Task: estimate the r2SCAN result for Y3Sc3AsTe5 in #8.
Answer: crystallographic density Dx 5.731 g cm⁻³, mean nearest-neighbour distance 2.800 Å, unit cell dimension a 7.330 Å, lattice parameter b 12.75 Å, lattice parameter c 7.314 Å and ∠(a, c) of the conventional cell 109.2 deg

Q: What does r2SCAN give for Y2Zr2S7 in #227?
A: The crystallographic density Dx is 3.751 g cm⁻³, the mean nearest-neighbour distance is 2.599 Å, the unit cell dimension a is 12.75 Å and the average distance from the Y site to its 8 nearest neighbors is 2.958 Å.

Q: What does rVV10 give for C20H10I8O4 in #2?
A: The crystallographic density Dx is 3.264 g cm⁻³, the mean nearest-neighbour distance is 1.389 Å, the unit cell dimension a is 5.428 Å, the lattice parameter b is 7.039 Å, the lattice parameter c is 18.27 Å and the average first-shell bond length around the I site is 2.131 Å.

Q: What does r2SCAN give for MgInMnCl6 in #149?
A: The crystallographic density Dx is 3.144 g cm⁻³, the mean nearest-neighbour distance is 2.536 Å, the unit cell dimension a is 6.418 Å, the lattice parameter c is 6.023 Å and the average distance from the Mn site to its 6 nearest neighbors is 2.509 Å.

Q: What does PBEsol give for CsNbS3 in Amm2?
A: The crystallographic density Dx is 3.892 g cm⁻³, the mean nearest-neighbour distance is 2.509 Å, the unit cell dimension a is 4.277 Å and the average distance from the Cs site to its 11 nearest neighbors is 3.629 Å.

Task: estimate the PBEsol result for Mg8S3O2SeTe2 in #25.
Answer: crystallographic density Dx 3.134 g cm⁻³, mean nearest-neighbour distance 2.276 Å, unit cell dimension a 4.024 Å, lattice parameter b 8.225 Å, lattice parameter c 10.51 Å and average first-shell bond length around the Mg site 2.359 Å

Q: What does PBEsol give for Cd2ZnSe3 in P3m1?
A: The crystallographic density Dx is 5.559 g cm⁻³, the mean nearest-neighbour distance is 2.547 Å, the unit cell dimension a is 4.189 Å, the lattice parameter c is 20.72 Å and the average distance from the Se site to its 4 nearest neighbors is 2.576 Å.

Task: estimate the r2SCAN result for Pb4SSeTe2 in P4/mmm.
Answer: crystallographic density Dx 7.817 g cm⁻³, mean nearest-neighbour distance 3.134 Å, unit cell dimension a 4.473 Å, lattice parameter c 12.69 Å and average distance from the Pb site to its 6 nearest neighbors 3.166 Å